PBE+D3(BJ) predicts that Sn substituting for Al in AlB2P2As in Imm2 (1 in 5) has a calculated ε(lowest unoccupied) − ε(highest occupied) of 0.000 eV.
r²SCAN gives substitutional Sn on the vanadium site (site 2 of 2) in a sheet of V<sub>2</sub>MoO<sub>8</sub> (1 in every 6 substituted) a calculated ε(lowest unoccupied) − ε(highest occupied) of 1.696 eV.
r²SCAN+rVV10 predicts that a neutral vacancy on the W sublattice (site 4 of 4) in W<sub>4</sub>SeTe<sub>7</sub> in P3m1, no. 156 (36 atoms/cell) has a calculated ε(lowest unoccupied) − ε(highest occupied) of 0.000 eV.
SCAN predicts that substitutional Tl on the Cd site in Cu<sub>2</sub>CdSiSe<sub>4</sub> in I-4, no. 82 (1 in every 4 substituted) has a calculated ε(lowest unoccupied) − ε(highest occupied) of 0.000 eV.
LDA predicts that substitutional S on the Te site in InGaSeTe in P-6m2, no. 187 (1 in every 8 substituted) has a calculated ε(lowest unoccupied) − ε(highest occupied) of 0.000 eV.
PBEsol0 gives Li<sub>2</sub>FeCoO<sub>4</sub> in R-3m, no. 166 a calculated ε(lowest unoccupied) − ε(highest occupied) of 4.304 eV and a max. atomic spin moment m<sub>s</sub> of 0.915 μ_B.
HSE06 predicts that VSeO4 in P21/c has a calculated ε(lowest unoccupied) − ε(highest occupied) of 3.131 eV and a max. atomic spin moment m<sub>s</sub> of 1.035 μ_B.
HSEsol gives a neutral O interstitial in SiO2 in P6322 (36-atom cell) a calculated ε(lowest unoccupied) − ε(highest occupied) of 3.398 eV, a total spin magnetic moment of the cell of 2 μ_B and a max. atomic spin moment m<sub>s</sub> of 1.543 μ_B.
PBEsol gives a neutral vacancy on the Bi sublattice (site 1 of 2) in NiBi<sub>2</sub>SnO<sub>6</sub> in R3, no. 146 (30 atoms/cell) a calculated ε(lowest unoccupied) − ε(highest occupied) of 0.000 eV.
r²SCANh gives neutral antisite Al on the As sublattice in Al<sub>2</sub>PAs in R3m, no. 160 (28-atom supercell under +1.2% (0001) biaxial strain ({111} of the parent cubic lattice)) a calculated ε(lowest unoccupied) − ε(highest occupied) of 0.793 eV, a total spin magnetic moment of the cell of 2 μ_B and a max. atomic spin moment m<sub>s</sub> of 0.167 μ_B.
PBEsol predicts that HgSnNP in P3m1, no. 156 has a calculated ε(lowest unoccupied) − ε(highest occupied) of 0.000 eV.
LDA gives substitutional Zn on the Cu site in CuInPI in I2<sub>1</sub>2<sub>1</sub>2<sub>1</sub>, no. 24 (1 in every 8 substituted) a calculated ε(lowest unoccupied) − ε(highest occupied) of 0.000 eV.
PBEsol predicts that substitutional N on the O site (next to 1 W) in WMoO<sub>6</sub> in P4/nmm, no. 129 (1 in every 24 substituted) has a calculated ε(lowest unoccupied) − ε(highest occupied) of 0.000 eV.
PBE gives substitutional Ga on the Hg site in HgZnSe<sub>2</sub> in R3m, no. 160 (1 in every 7 substituted) a calculated ε(lowest unoccupied) − ε(highest occupied) of 0.000 eV.
PBE predicts that substitutional As on the Sn site (next to 2 Ge, 1 Si and 1 Sn) in Sn<sub>2</sub>Ge<sub>3</sub>Si<sub>3</sub> in Cm, no. 8 (x_As = 12.5%) has a calculated ε(lowest unoccupied) − ε(highest occupied) of 0.000 eV.
PBE+D3(BJ) predicts that Si substituting for In (next to 1 In and 3 Te) in In3GaTeSe3 in P3m1 (1 in 12) has a calculated ε(lowest unoccupied) − ε(highest occupied) of 0.000 eV.
PBE0 predicts that neutral interstitial Li in zinc-blende beryllium selenide in F-43m, no. 216 (32 atoms/cell) has a calculated ε(lowest unoccupied) − ε(highest occupied) of 0.000 eV.
PBE gives a neutral vacancy on the As sublattice (next to 1 Al and 3 In) in InAlAs<sub>2</sub> in R3m, no. 160 (32 atoms/cell) a calculated ε(lowest unoccupied) − ε(highest occupied) of 0.000 eV.
PBE gives substitutional Ge on the Ga site (site 5 of 5) in Ga<sub>5</sub>Al<sub>3</sub>As<sub>8</sub> in P3m1, no. 156 (1 in every 15 substituted) a calculated ε(lowest unoccupied) − ε(highest occupied) of 0.000 eV.
HSE06 predicts that a neutral vacancy on the Sn sublattice in SnGeO<sub>4</sub> in Cmmm, no. 65 (24 atoms/cell) has a calculated ε(lowest unoccupied) − ε(highest occupied) of 0.000 eV, a total spin magnetic moment of the cell of 4 μ_B and a max. atomic spin moment m<sub>s</sub> of 0.527 μ_B.
PBE predicts that substitutional Al on the Co site in Na<sub>2</sub>CoSnO<sub>4</sub> in C2/m, no. 12 (1 in every 4 substituted) has a calculated ε(lowest unoccupied) − ε(highest occupied) of 0.000 eV.
vdW-DF-cx gives substitutional As on the Te site (next to 4 Cd) in Cd<sub>3</sub>HgSe<sub>2</sub>Te<sub>2</sub> in Pmm2, no. 25 (12.5% As doping, -1% biaxial strain in the (001) plane ({001} in the parent tetragonal cell)) a calculated ε(lowest unoccupied) − ε(highest occupied) of 0.000 eV.
HSE06@PBE gives a neutral vacancy on the Sb sublattice in L-antimony(III) oxyfluoride in Pnma, no. 62 (24 atoms/cell) a calculated ε(lowest unoccupied) − ε(highest occupied) of 1.463 eV, a total spin magnetic moment of the cell of 1 μ_B and a max. atomic spin moment m<sub>s</sub> of 0.244 μ_B.
PBEsol gives substitutional Se on the P site (site 1 of 3) in In<sub>4</sub>Ga<sub>2</sub>P<sub>3</sub>As<sub>3</sub> in P3m1, no. 156 (x_Se = 11.1%) a calculated ε(lowest unoccupied) − ε(highest occupied) of 0.000 eV.
PBE predicts that a neutral vacancy on the Hf sublattice in Hf<sub>2</sub>ZrTiO<sub>8</sub> in P-42m, no. 111 (24 atoms/cell) has a calculated ε(lowest unoccupied) − ε(highest occupied) of 0.000 eV.
PBE gives substitutional Al on the Cd site (next to 1 S and 3 Te) in Cd<sub>2</sub>STe in P3m1, no. 156 (x_Al = 25%) a calculated ε(lowest unoccupied) − ε(highest occupied) of 0.000 eV.
PBEsol gives neutral antisite Se on the Pb sublattice (site 1 of 2) in Pb<sub>3</sub>Se<sub>2</sub>Te in Immm, no. 71 (30 atoms/cell) a calculated ε(lowest unoccupied) − ε(highest occupied) of 0.147 eV.
PBE gives substitutional Cl on the O site in O3-sodium cobalt oxide (x_Cl = 12.5%) (remark: doubtful: the run may have ended in a false, metastable or unconverged electronic or spin state) a calculated ε(lowest unoccupied) − ε(highest occupied) of 0.000 eV.
r²SCAN+D3(BJ) gives Bi<sub>2</sub>Sb<sub>2</sub>STe<sub>5</sub> in P-1, no. 2 a calculated ε(lowest unoccupied) − ε(highest occupied) of 0.093 eV.
SCAN predicts that C substituting for As (site 5 of 6) in InGa2As3 in P3m1 (1 in 18) has a calculated ε(lowest unoccupied) − ε(highest occupied) of 0.000 eV.
rev-vdW-DF2 gives substitutional Pb on the Bi site in SnBiSbTe<sub>4</sub> in R3m, no. 160 (1 in every 4 substituted) a calculated ε(lowest unoccupied) − ε(highest occupied) of 0.000 eV.
LDA predicts that neutral interstitial O in In<sub>5</sub>As<sub>4</sub>Sb in Cm, no. 8 (30 atoms/cell) has a calculated ε(lowest unoccupied) − ε(highest occupied) of 0.000 eV.